MACE-MPA-0 (machine-learned potential) predicts that LiAgMn2Zr2S8 (space group No. 44) (remark: not the ground state) has an aggregate shear-wave velocity V_S of 2.056 km s⁻¹ and a Debye temperature from elastic constants of 250.5 K. PET-MAD-S 1.6 (machine-learned potential) gives Ag2SnSSe2 (space group Cmc21) a bulk modulus B of 40 GPa. r²SCAN+rVV10 predicts that a (010)-oriented surface of ZnVO3 (space group No. 63) (5.1 Å thick layer) has a magnetic moment per atom of 0.20 μB per atom. mTASK predicts that Ba2LaTaO6 (space group C2/m) has a calculated largest spacing between adjacent energy levels near the Fermi level of 5.082 eV and a calculated occupied-unoccupied gap of 5.082 eV. optB88-vdW gives Mg2Y3Al (space group P-3m1) an electronic DOS in a window of about ±0.4 eV centered on the Fermi energy of 0.886 states/eV per atom. rMS-RPBEl predicts that Mo2WAl3O12 (space group No. 12) (remark: doubtful: it includes the strain energy of another functional's geometry) has a mixing energy relative to WAlO4 and MoAlO4 in the Cmmm structure of -39.33 meV atom⁻¹. HSEsol predicts that NbCr4Ga (space group No. 216) has an electronic DOS in a window of about ±0.4 eV centered on the Fermi energy of 0.360 states/eV per atom. HSE06 hybrid DFT gives the (110) surface of Nb2FePd (space group P4/mmm) (7.9 Å film) (remark: doubtful: it includes the strain energy of another functional's geometry) a surface energy γ of 2.22 J/m2. r²SCAN+SOC predicts that a neutral In-site vacancy (V_In) (next to 2 N) in In2Ga2N3As (space group No. 8) (32-atom simulation cell, with respect to the elemental phases) (remark: doubtful: it includes the strain energy of another functional's geometry) has a defect formation enthalpy ΔH_f of 0.64 eV. GGA-PBEsol gives a neutral Sn-on-Si antisite (site 2 of 9) in SnGe6Si9 (space group Pm) (32-atom cell, from the pure elements) a defect formation enthalpy ΔH_f of 0.51 eV. HISS gives a (10-10)-oriented surface of Ru5Rh (space group No. 155) (6.7 Å thick layer) a calculated bandgap energy of 0.00 eV. GGA-PBEsol gives Sr replacing Y (Sr_Y) in YSc4AlN6 (space group No. 10) (on 1 of 4 sublattice sites) a calculated largest spacing between adjacent energy levels near the Fermi level of 0.288 eV and a calculated occupied-unoccupied gap of 0.000 eV.